Simulation summary

Q: What does optB88-vdW on rev-vdW-DF2 geometries give for an ordered monolayer of the amine C10H6F17N (R-NH2 → RNH2*, R = 1H,1H,2H,2H-perfluorodecyl) on bare Cu(111) surface (3.64 molecules/nm², 2 per cell) (remark: this kind of calculation missed its lab check; such changes were mostly too negative; noisy by about 0.05 eV)?
A: The change in work function on coating is -1.34 eV.

Task: estimate the BEEF-vdW on rev-vdW-DF2 geometries result for an ordered monolayer of the phosphonic acid C11H25O3P (R-PO(OH)2 → RPO3H* + H*, R = undecyl, H* on a surface anion) on bare (0001) surface of α-Al₂O₃ (2.56 molecules/nm², 1 per cell) (remark: this kind of calculation missed its lab check; such changes were mostly too negative; protons moved, so the layer isn't quite the equation's product; includes a rearrangement of the surface).
Answer: change in work function on coating (the step in the vacuum level, with no band bending) -0.28 eV

Task: estimate the r2SCAN+rVV10 on rev-vdW-DF2 geometries result for an ordered monolayer of the phosphonic acid C18H39O3P (R-PO(OH)2 → RPO3H* + ½ H2, R = octadecyl) on bare Ag(111) surface (3.47 molecules/nm², 1 per cell) (remark: this kind of calculation missed its lab check; such changes were mostly too negative).
Answer: change in work function on coating -0.56 eV

Q: What does rev-vdW-DF2 give for an ordered monolayer of the thiol C12H23F3S (R-SH → RS* + ½ H2, R = 12,12,12-trifluorododecyl) on bare W(110) surface (3.54 molecules/nm², 1 per cell) (remark: this kind of calculation missed its lab check; such changes were mostly too negative)?
A: The change in work function on coating is -1.54 eV.